DFT results

formula  symmetry  system  functional  remark  result
trigonal MoSTe  P-3m1, no. 164  sheet, 2 layers  vdW-DF-cx  -  ionization potential 5.84 eV
tetragonal InGa2P3 (indium gallium phosphide)  I-4m2, no. 119  neutral Ga vacancy, 30-atom cell, from the pure elements  MACE-MPA-0 (machine-learned potential)  -  defect formation enthalpy ΔHf 2.66 eV
ScTaO4  C2/c  neutral Ta vacancy, 24-atom cell, from the pure elements  optB88-vdW  doubtful: it includes the strain energy of another functional's geometry  defect formation enthalpy ΔHf 16.99 eV
trigonal SeSnTe  P3m1, no. 156  sheet, 2 layers  PBE+D3(BJ)  -  density of electronic states g(E) within roughly 0.2 eV on either side of the Fermi level 0.314 states/eV per atom
rhombohedral Hf8C5 (hafnium carbide)  R-3m, no. 166  -  optB88-vdW  -  density of electronic states g(E) within roughly 0.4 eV on either side of the Fermi level 0.411 states/eV per atom
tetragonal PdSi (palladium silicide)  P4/nmm, no. 129  (110) facet, 9.6 Å film  PBE  -  average distance from each atom to its closest neighbor 2.459 Å; film thickness (nucleus to nucleus) 7.209 Å; shortest nearest-neighbor distance 2.439 Å
triclinic CHfNTa  P1, no. 1  Hf-site Mo (site 2 of 3), 1 in 6  r²SCAN+SOC  -  density of electronic states g(E) within roughly 0.4 eV on either side of the Fermi level 0.295 states/eV per atom
GaAlAs2  P3m1  (11-20) surface, 4.0 Å film  r2SCAN  -  electron affinity (EA) 3.64 eV
monoclinic In-Al compound In2Al5  C2/m, no. 12  -  PET-OMat-S (machine-learned potential)  -  V/N 20.3 Å³ per atom
orthorhombic ordered Sn0.5Si0.5O2(010) surface  Cmmm, no. 65  12.9 Å film  PW91  -  computed lowest direct bandgap 1.464 eV
Cd2SeS  P-4m2  neutral Se vacancy (site 2 of 2), 24-atom cell, from the pure elements  MS2  doubtful: it includes the strain energy of another functional's geometry  defect formation enthalpy ΔHf 2.39 eV
CdP2  I4122  -  PET-OMat-S+D3(BJ) (machine-learned potential)  -  elastic constant C44 42.11 GPa; νH 0.284